Calculated properties

formula, symmetry, theory, result, experiment
Pb4 S3 Se1, Pm-3m, r2SCAN+rVV10, D_calc 7.74 g/cm3; formation energy ΔEcp relative to the most competing phases 10 meV atom⁻¹; cohesion energy 3.70 eV/atom, -
Hg3 N4 Ti6, R-3m, PBEsol, D_calc 9.31 g/cm3; formation energy ΔEcp relative to the most competing phases 14 meV atom⁻¹; DOS at the Fermi level 0.37 per eV per atom, -
Bi29 In31 O1, Cm, r2SCAN+rVV10, D_calc 8.72 g/cm3; formation energy ΔEcp relative to the most competing phases 43 meV atom⁻¹; cohesion energy 2.65 eV/atom; DOS at the Fermi level 0.26 per eV per atom, -
Au1 K1 Te1, P63/mmc, r²SCAN, D_calc 6.43 g/cm3; formation energy ΔEcp relative to the most competing phases -54 meV atom⁻¹; cohesion energy 2.95 eV/atom; DOS at the Fermi level 0.02 per eV per atom, -
Ge9 Mg7 O24, P1, r²SCAN, D_calc 4.36 g/cm3; formation energy ΔEcp relative to the most competing phases 41 meV atom⁻¹; cohesion energy 5.10 eV/atom, -
As2 Ga1 In1, P-4m2, r2SCAN+rVV10, D_calc 5.50 g/cm3; formation energy ΔEcp relative to the most competing phases 22 meV atom⁻¹; cohesion energy 3.32 eV/atom, -
KScO2, R-3m, r2SCAN+rVV10, D_calc 3.57 g/cm3; formation energy ΔEcp relative to the most competing phases -126 meV atom⁻¹; cohesion energy 5.80 eV/atom, "density = 3.46 g/cm³ (α-NaFeO2 type, powder)"
CaHgCdF6, P-6, r2SCAN+rVV10, D_calc 7.15 g/cm3; formation energy ΔEcp relative to the most competing phases 8 meV atom⁻¹; cohesion energy 3.89 eV/atom, -
O2 Sn1, Pbcn, r²SCAN, D_calc 6.96 g/cm3; formation energy ΔEcp relative to the most competing phases 15 meV atom⁻¹; cohesion energy 4.79 eV/atom, "O2 Sn1 (P42/mnm): cohesive energy = 4.7714 eV per atom (standard enthalpy of atomisation at 298 K); O2 Sn1 (tetragonal, P42/mnm): density = 7 g/cm³"
Yb3AsN, Pnma, r²SCAN, D_calc 9.85 g/cm3; formation energy ΔEcp relative to the most competing phases 53 meV atom⁻¹; cohesion energy 4.07 eV/atom, -
As2 Ca4 Se1, R-3m, r²SCAN, D_calc 3.29 g/cm3; formation energy ΔEcp relative to the most competing phases 59 meV atom⁻¹; cohesion energy 3.96 eV/atom, -
Cs1 Ir4 La1 Si4, P4/nmm, r²SCAN, D_calc 9.10 g/cm3; formation energy ΔEcp relative to the most competing phases 39 meV atom⁻¹; cohesion energy 5.99 eV/atom; DOS at the Fermi level 0.34 per eV per atom, -
CsK3Sn2Cl8, P1, r²SCAN, D_calc 2.90 g/cm3; formation energy ΔEcp relative to the most competing phases 18 meV atom⁻¹; cohesion energy 3.23 eV/atom, -
C1 Pb2 Ti2, R-3m, r²SCAN, D_calc 8.89 g/cm3; cohesion energy 4.95 eV/atom; DOS at the Fermi level 0.684 per eV per atom, -
Mo15Se19, P63/m, r²SCAN, D_calc 6.17 g/cm3; formation energy ΔEcp relative to the most competing phases 47 meV atom⁻¹; cohesion energy 4.48 eV/atom; DOS at the Fermi level 0.50 per eV per atom, -
As1 Cs7 Te2, P21/m, r2SCAN+rVV10, D_calc 4.10 g/cm3; formation energy ΔEcp relative to the most competing phases 12 meV atom⁻¹; cohesion energy 2.28 eV/atom, -
In4 K1 Ni3, R-3m, r2SCAN+rVV10, D_calc 6.62 g/cm3; formation energy ΔEcp relative to the most competing phases 10 meV atom⁻¹; cohesion energy 3.49 eV/atom; DOS at the Fermi level 0.62 per eV per atom, -
Hf2Pd12Cu2I3, P-4m2, r2SCAN+rVV10, D_calc 10.04 g/cm3; formation energy ΔEcp relative to the most competing phases 117 meV atom⁻¹; cohesion energy 4.56 eV/atom; DOS at the Fermi level 0.49 per eV per atom, -
C8 Cs1 Nb16 P4 Se8, P-6m2, r²SCAN, D_calc 5.98 g/cm3; formation energy ΔEcp relative to the most competing phases -9 meV atom⁻¹; cohesion energy 6.31 eV/atom; DOS at the Fermi level 0.26 per eV per atom, -
Be1 P4 Zn1, P43, r²SCAN, D_calc 3.05 g/cm3; formation energy ΔEcp relative to the most competing phases 29 meV atom⁻¹; cohesion energy 3.47 eV/atom, -
Al1 As1 Ni1 O5, P-1, r2SCAN+U, D_calc 4.86 g/cm3; formation energy ΔEcp relative to the most competing phases 4 meV atom⁻¹, -
Ag1 Rh5 Sn2, Pbam, r²SCAN, D_calc 11.48 g/cm3; formation energy ΔEcp relative to the most competing phases 106 meV atom⁻¹; cohesion energy 4.75 eV/atom; DOS at the Fermi level 0.72 per eV per atom, -
K1 O5 Ta1 Ti1, Pnma, r²SCAN, D_calc 4.89 g/cm3; formation energy ΔEcp relative to the most competing phases 44 meV atom⁻¹; cohesion energy 6.50 eV/atom, -
Mn1 N1, I4/mmm, r²SCAN, D_calc 5.17 g/cm3; cohesion energy 4.41 eV/atom; DOS at the Fermi level 0.332 per eV per atom, -